When NiPtSiGe (space group P2₁, No. 4) is calculated with rev-vdW-DF2 (remark: doubtful: it includes the strain energy of another functional's geometry), the formation energy is -0.45 eV/atom.
When a Pt_Cu center in Al₆CuAg (space group P4/mmm, No. 123) (1 in 4) is calculated with DFT-LDA, the lattice constant a is 5.570 Å, the lattice constant c is 3.934 Å, the mean distance from the doped site to its 12 nearest neighbours is 2.766 Å and the change in volume per atom is 0.127 %.
When a (110) film of PbAuY (about 10 Å thick, with Cd for the outermost Au) is calculated with DFT (PBEsol), the work function is 4.22 eV.
When the AlIn₂P₂As (010) surface (space group Imm2, No. 44) (12.4 Å film) is calculated with r2SCAN meta-GGA, the electron affinity is 3.85 eV.
We ran LDA (VWN) on ZnMg₃S₂O₂ (space group Cmmm, No. 65) and found that its hole mass (harmonic mean over directions) is 1.196 m_e.
When a sheet of β-GaSe (2 layers) is calculated with rev-vdW-DF2, the cleavage energy is 0.25 J/m2.
When the MgCaF₄ (010) surface (space group Cmmm, No. 65) (14.3 Å film) is calculated with DFT (PBEsol) (remark: doubtful: it includes the strain energy of another functional's geometry), the surface energy is 0.52 J/m2.
Experiment gives bulk MgO (magnesia, Fm-3m) a band gap of 7.8 eV. We ran HSE06@PBE on the MgO (110) surface (space group Fm3̄m, No. 225) (9.0 Å film) and found that its calculated smallest direct gap is 3.622 eV.
When a sheet of BiSbI₃Br₃ is calculated with DFT (PBE), the formation energy is -0.69 eV/atom.
We ran DFT-LDA on a sheet of 1T-PtSe2 (space group P-3m1) (2 layers) and found that its cleavage energy is 0.43 J/m2.
We ran DFT (PBEsol) on GaAl₄InAs₆ (space group P3m1, No. 156) and found that its density is 4.331 g/cm³, its mean distance to the nearest neighbour is 2.474 Å, its lattice constant a is 4.051 Å, its mean distance from Ga to its 4 nearest neighbours is 2.473 Å and its mean distance from Al to its 4 nearest neighbours is 2.471 Å.
We ran DFT-LDA on the VTiC₂ (101̄0) surface (space group R3̄m, No. 166) (3.5 Å film) and found that its density of states within about 0.2 eV of the Fermi level is 0.423 states/eV per atom.
Experimentally, YTaO4 (phase not stated) has a density of 7.5 g/cm³ (Nb-activated phosphor). When YTaO4 (space group P21/c) is calculated with DFT (PBE), the density is 6.910 g/cm³, the mean distance to the nearest neighbour is 2.027 Å, the lattice constant a is 5.898 Å, the lattice constant b is 4.992 Å, the lattice constant c is 5.819 Å and the β of the conventional cell is 110.6 °.
When a neutral Sb vacancy in cubic K3Sb (space group Fm-3m) (32-atom cell, K-rich) is calculated with PET-OMat-S (machine-learned potential), the formation energy is 1.22 eV.
We ran DFT (PBEsol) on the B33 NiHf (001) surface (10.0 Å film) and found that its surface energy is 2.24 J/m2.
We ran r2SCAN+D3(BJ) on Zn₃CdO₄ (space group P3m1, No. 156) (remark: doubtful: it includes the strain energy of another functional's geometry) and found that its formation energy is -1.47 eV/atom.
We ran optB88-vdW on the (101) surface of Zr2Ir (space group I4/mcm) (8.5 Å film) and found that its work function is 3.34 eV.
We ran HSE06@PBE on a sheet of In₂Sb₂Se₃Te₃ (space group Cm, No. 8) (1 layer) and found that its electron affinity is 4.74 eV.
When the Sn₂GaY₂As (010) surface (space group Amm2, No. 38) (8.8 Å film) is calculated with DFT (PBE), the density of states within about 0.2 eV of the Fermi level is 0.455 states/eV per atom.
We ran DFT-LDA on a Va_S× center (site 2 of 3) in ZrHfS₃Se (space group P3m1, No. 156) (24-atom cell) (remark: doubtful: the moment doesn't fit the electron count, so bands are partly filled on this k-mesh) and found that its calculated gap between filled and empty levels is 0.000 eV.
When an Oᵢ× center in MoTaS₂Te₂ (space group P6̄m2, No. 187) (24-atom cell) is calculated with PBE+D3(BJ), the largest shift of a host atom is 0.711 Å.
When Ga₃AsSb₂ (space group P3m1, No. 156) is calculated with DFT (PBEsol), the volume is 26.7 Å³/atom.
We ran DFT (PBE) on the CoRh (112̄0) surface (space group R3̄m, No. 166) (7.9 Å film) and found that its magnetic moment is 1.27 μB/atom.
When the NbTaC₂ (112̄0) surface (space group R3̄m, No. 166) (9.5 Å film) is calculated with PET-OMat-S (machine-learned potential), the surface energy is 2.81 J/m2.
We ran PBE+D3(BJ) on a Br_Se center (site 3 of 4) in TiHf₃Se₈ (space group P2/m, No. 10) (1 in 16) and found that its substitution energy is -0.37 eV.
When Si3H (space group P-3m1) is calculated with WC (remark: doubtful: the k-points may have missed a band edge, or a crossing of bands), the electron effective mass is 0.32 m_e.
When an I_Te center (next to 3 Be and 1 Cd) in Cd₂BeTe₃ (space group P3m1, No. 156) (1 in 12) is calculated with HSEsol (remark: doubtful), the net spin moment of the cell is 0.500 μB and the largest spin moment on one atom is 0.078 μB.
We ran DFT (PBE) on the CdPbTe₂ (112̄0) surface (space group R3̄m, No. 166) (11.2 Å film) and found that its mean distance to the nearest neighbour is 2.978 Å, its distance between the film's outermost nuclei is 9.112 Å and its shortest distance between two atoms is 2.891 Å.
We ran PET-OMAD-S (machine-learned potential) on the (100) surface of CsSrBr3 (space group Pnma) (16.8 Å film) and found that its surface energy is 0.20 J/m2.
We ran DFT (PBEsol) on a sheet of CrBr3 and found that its formation energy is -0.93 eV/atom.
When a K_Ba center (site 3 of 3) in Nb₂Ba₄O₉ (space group P6₃/m, No. 176) (1 in 8) is calculated with DFT-LDA, the net spin moment of the cell is 1 μB and the largest spin moment on one atom is 0.101 μB.
We ran DFT (PBEsol) on a sheet of SiP and found that its lattice constant a is 3.506 Å, its lattice constant b is 20.34 Å and its height between the outermost atoms is 4.753 Å.